Within PET-OMAD-S (machine-learned potential), In6GaPAs6 (space group R3m) is found to have a bulk modulus of 55 GPa.
Na3AuO (space group Pm-3m) was studied in BEEF-vdW, where its bulk modulus equals 32 GPa.
Within PET-MAD-S 1.6 (machine-learned potential), BaSbAs (space group Amm2) is found to have a bulk modulus of 37 GPa.
tantalum niobium germanide (Ta2NbGe2) (space group P4/mbm) was studied in DFT (PBEsol), where its bulk modulus equals 200 GPa.
Sr2MgBi2 (space group Cmc21) was studied in DFT (PBEsol), where its bulk modulus equals 29 GPa.
Within DFT (PBEsol), the La-Pt-Zn-Ag compound La2Pt4Zn3Ag (space group C222) is found to have a bulk modulus of 117 GPa.
Within DFT (PBEsol), Sc2TeSe (space group P-6m2) is found to have a bulk modulus of 79 GPa.
rubidium zinc antimonide (RbZnSb) (space group P6_3/mmc) was studied in DFT (PBEsol), where its bulk modulus equals 28 GPa.
the Ba-Sr-Cu-Al compound Ba2SrCu6Al3 (space group C2/m) was studied in DFT (PBEsol), where its bulk modulus equals 56 GPa.
K4SSe (space group C2/m) was studied in rVV10, where its bulk modulus equals 21 GPa.
Zn5S4Te (space group R3m) was studied in Stillinger-Weber (force field), where its bulk modulus equals 106 GPa.
Within PET-OMat-S (machine-learned potential), BaSrAlNbO6 (space group F-43m) is found to have a bulk modulus of 161 GPa.
sodium barium strontium arsenide (Na4BaSr3As4) (space group P-43m) was studied in hybrid DFT (HSE06), where its bulk modulus equals 30 GPa.
the Sr-Zn-Al compound Sr2Zn3Al (space group Cm) was studied in PET-MAD-S 1.6 (machine-learned potential), where its bulk modulus equals 39 GPa.
the Nb-Pt compound NbPt4 (space group I4/m) was studied in SevenNet-l3i5 (machine-learned potential), where its bulk modulus equals 248 GPa.
InAl2CNO (space group R-3m) was studied in MACE-MPA-0 (machine-learned potential), where its bulk modulus equals 174 GPa.